First-principles data

When Pb3O2I2 (No. 62) is calculated with r²SCAN shifted to the HSE06 gap + SOC, the refractive index na at 589 nm is 2.75, the refractive index nb at 589 nm is 2.70 and the refractive index nc at 589 nm is 2.70. We ran r²SCAN shifted to the HSE06 gap on GaMnNa2S4 (No. 82) and found that its index of refraction at 589 nm for light polarized perpendicular to the c-axis is 2.65 and its refractive index nc at 589 nm is 2.33. We ran r²SCAN+rVV10 shifted to the HSE06 gap on CsAgYBr5 (C2/c) and found that its RI at 589 nm (vibration direction 28° from a) is 1.84, its refractive index at 589 nm at 45° to the c axis is 1.88 and its refractive index nb at 589 nm is 1.88. We ran r²SCAN+U shifted to the HSE06 gap on HfWO4 (Cmmm) and found that its refractive index na at 589 nm is 2.29, its refractive index nb at 589 nm is 2.25 and its refractive index nc at 589 nm is 2.35. When CuYCaTeSe2 (No. 63) is calculated with r²SCAN+rVV10 shifted to the HSE06 gap, the refractive index na at 589 nm is 2.95, the refractive index nb at 589 nm is 2.94 and the refractive index nc at 589 nm is 3.03. We ran r²SCAN shifted to the HSE06 gap on UMg2Na2S6 (No. 12) and found that its refractive index at 589 nm normal to the ab plane is 2.34, its refractive index na at 589 nm is 2.58 and its refractive index nb at 589 nm is 2.63. When NpMoO4(OH)2 (P-1) is calculated with r²SCAN shifted to the HSE06 gap, the n (λ = 589 nm, E at 33° to b) is 2.34, the RI at 589 nm (vibration direction 11° from a) is 3.53 and the refractive index at 589 nm at 52° to the c axis is 3.85. We ran r²SCAN shifted to the HSE06 gap on olivine ZnTm2S4 and found that its refractive index na at 589 nm is 2.42, its refractive index nb at 589 nm is 2.44 and its refractive index nc at 589 nm is 2.43. When NaLiHgO2 (P3m1) is calculated with r²SCAN shifted to the HSE06 gap, the index of refraction at 589 nm for light polarized perpendicular to the c-axis is 2.15 and the refractive index nc at 589 nm is 2.85. When BaC2O4·2H2O (P21/c) is calculated with r²SCAN+rVV10 shifted to the HSE06 gap, the refractive index at 589 nm at 38° to the c axis is 1.53, the RI at 589 nm (vibration direction 22° from a) is 1.63 and the refractive index nb at 589 nm is 1.74. We ran r²SCAN shifted to the HSE06 gap on AuInSnS3 (Cmcm) and found that its refractive index na at 589 nm is 4.06, its refractive index nb at 589 nm is 4.02 and its refractive index nc at 589 nm is 3.90. When KAg3CdC6N6 (No. 149) is calculated with r²SCAN shifted to the HSE06 gap, the index of refraction at 589 nm for light polarized perpendicular to the c-axis is 1.77 and the refractive index nc at 589 nm is 1.88. When C32H24Cl2Cu2N4O6 (No. 2) is calculated with r²SCAN+rVV10 shifted to the HSE06 gap, the n (λ = 589 nm, E at 54° to b) is 1.53, the RI at 589 nm (vibration direction 46° from a) is 1.94 and the refractive index at 589 nm at 36° to the c axis is 2.06. We ran r²SCAN+rVV10 shifted to the HSE06 gap on C24H34Cl4N2O4Ti (No. 2) and found that its RI at 589 nm (vibration direction 57° from a) is 1.69, its RI at 589 nm (vibration direction 35° from a) is 1.98 and its n (λ = 589 nm, E at 42° to b) is 2.12. We ran r²SCAN shifted to the HSE06 gap on SrNpO8Se2 (No. 2) and found that its refractive index at 589 nm at 35° to the c axis is 1.82, its RI at 589 nm (vibration direction 37° from a) is 1.89 and its n (λ = 589 nm, E at 23° to b) is 1.91. When PbZnVO4(OH) (Pnma) is calculated with r²SCAN shifted to the HSE06 gap, the refractive index na at 589 nm is 2.19, the refractive index nb at 589 nm is 2.21 and the refractive index nc at 589 nm is 2.25.